Computed values

| Compound | Space group | Method | Remark | Result |
|---|---|---|---|---|
| SrCa5Se | R3m | DFT-r2SCAN | - | Js 0.00 T |
| LiCu5Be(BF4)F12 | P1 | r²SCAN+rVV10 | the magnetic order is undecided | Js 0.05 T; energy by which FM order is favored over the best competing order -9 meV per magnetic atom |